DFT results

3 nm HfO$_2$/1.6 nm SiO$_2$ gate stack with a +0.4 V dipole layer and a 4-fold coordinated vacancy next to aluminum in the HfO$_2$ by HSE06 trap levels in a Markov noise model with charge-sheet steps => log10 of the telegraph noise in µV 2.54